Calculated properties

Sn3Cd2S5 [C2/m]; PET-MAD-S 1.6+D3(BJ) (machine-learned potential); formation energy: -0.61 eV per atom
ZnBeTe₂ [Cm], indium incorporated on the zinc sublattice (site 2 of 2), 1 in 8; AM05 (remark: doubtful: it includes the strain energy of another functional's geometry); substitution energy: 1.48 eV
Ga₂Ca₃Ge₄ [C2/m]; PET-MAD-S 1.6 (machine-learned potential); formation energy: -0.56 eV per atom
In₆MgCa₂ [P3̄m1]; PET-OMat-S (machine-learned potential); shear modulus (Hill average): 11.21 GPa; Young's modulus (Hill average): 30.48 GPa; elastic constant C11: 48.75 GPa; elastic constant C12: 25.94 GPa; elastic constant C13: 30.16 GPa; elastic constant C33: 58.45 GPa
Nb₂Mg₃CaN₆ [P1]; optB88-vdW; mean electron effective mass: 0.69 electron masses
Ga₄Ca (100) [I4/mmm], 10.8 Å film; DFT-LDA; calculated band gap: 0.00 eV
Ta₂ZrHfSi₂, thin (100)-oriented layer, about 8 Å thick, with Mo for the outermost Ta; DFT (PBEsol); mean distance to the nearest neighbour: 2.668 Å; height between the outermost atoms: 5.914 Å; distance from a replaced site to the nearest atom of the rest of the film: 2.605 Å
Ti4Mo2Si5 [C2/c], C substituting for Si (next to 4 Mo, 2 Si and 4 Ti), 1 in 20; HSE06 hybrid DFT; density of states within about 0.4 eV of the Fermi level: 0.315 states/eV per atom
Mg2Mo3O8 [P63mc], Sr substituting for Mo, 1 in 6; DFT (PBEsol) (remark: doubtful: the cells may differ in a second way, such as a distortion that only some of them made, so their differences needn't come from the stated change); calculated widest gap near the Fermi level: 0.985 eV; calculated gap between filled and empty levels: 0.302 eV
CuPdHf (110) [P4/mmm], 4.7 Å film; HSE06 hybrid DFT (remark: doubtful: it includes the strain energy of another functional's geometry); surface energy: 1.63 J/m²
MgPd4Sb [C2/m], neutral Sb-on-Pd antisite (next to 3 Mg, 7 Pd and 2 Sb), 36-atom cell, from the pure elements; r2SCAN meta-GGA (remark: doubtful: it includes the strain energy of another functional's geometry); formation energy: 0.78 eV
AlMnCr (100) [I4mm], 4.2 Å film; DFT (PBEsol) (remark: doubtful: the cell's symmetry or starting geometry may have kept it from a lower structure); work function: 3.84 eV
SnCdNaKS₄ [I4̄]; r²SCAN+rVV10 (remark: doubtful: it relaxed to a cell whose proportions differ from the given one's by over 8%); hole mass (harmonic mean over directions): 0.909 m_e
Co4Cu [I4/m]; HSE06 hybrid DFT; calculated band gap: 0.00 eV
Ta7NbN8 [C2], P substituting for N (site 4 of 4), 1 in 24; HSE06 hybrid DFT; substitution energy: 3.00 eV
Ba6Bi3O2 [I4/mmm], neutral O vacancy, 33-atom cell, from the pure elements; HSE06 hybrid DFT (remark: doubtful: it includes the strain energy of another functional's geometry); formation energy: 3.21 eV
Zr₃S₄Te₂ [P3m1]; TM; density of states within about 0.4 eV of the Fermi level: 0.270 states/eV per atom
GaIn₇Se₇S [Pm], neutral indium vacancy (site 5 of 7), 32-atom cell, from the pure elements; r²SCAN+D4; formation energy: 2.94 eV
Ga₃N₂P [I4̄m2], neutral phosphorus vacancy, 30-atom cell, from the pure elements; PET-MAD-S 1.6 (machine-learned potential); formation energy: 0.28 eV
Sc₄MgC₂S (112̄0) [P6̄m2], 6.7 Å film; HSE06 hybrid DFT; density of states within about 0.2 eV of the Fermi level: 0.331 states/eV per atom
Sc₃SiSe₂ (010) [C2/c], 11.4 Å film; r²SCAN+SOC (remark: doubtful: it includes the strain energy of another functional's geometry); surface energy: 1.57 J/m²
Y2Pt2Sn [P4/mbm], (100) surface, 7.6 Å film; r²SCAN+SOC; calculated band gap: 0.00 eV
Cd₂Mg₂S₃Se [Pmmm]; r2SCAN meta-GGA; formation energy: -1.12 eV per atom
SrHfO3 [Cmcm], Ag substituting for Sr (4-fold site), 1 in 8; PET-OMat-S+D3(BJ) (machine-learned potential); substitution energy: 6.66 eV
Zn₅Mg₂Te₇ [Imm2], neutral magnesium vacancy, 28-atom cell; DFT-LDA; largest spin moment on one atom: 0.000 μB
AlTa₂O₆ [P4₂/mnm]; r2SCAN meta-GGA; lattice constant a: 4.632 Å; lattice constant c: 8.968 Å; density: 8.367 g/cm³; mean distance to the nearest neighbour: 1.924 Å; shortest distance between two atoms: 1.876 Å
CrW₄V₅ [P4/mmm]; r²SCAN+rVV10; volume: 13.9 Å³ per atom
PbNiTh (110) [F4̄3m], 13.9 Å film; HSEsol+SOC; calculated band gap: 0.18 eV
PtGeSb (010) [P2₁/c], 9.7 Å film; SG4; density of states within about 0.2 eV of the Fermi level: 0.473 states/eV per atom
Ag₄RbFr₃ [Pmmm]; r2SCAN meta-GGA; lattice constant a: 4.440 Å; lattice constant b: 6.288 Å; lattice constant c: 12.55 Å; density: 5.622 g/cm³; mean distance to the nearest neighbour: 3.790 Å; mean distance from Ag to its 8 nearest neighbours: 3.847 Å
La₄CaTe₅ [I4/mmm], neutral lanthanum vacancy (site 1 of 2), 50-atom cell; r²SCAN+SOC; density of states within about 0.4 eV of the Fermi level: 0.522 states/eV per atom
Al₂GaNi₄Y [R3̄m]; optPBE-vdW; calculated band gap: 0.00 eV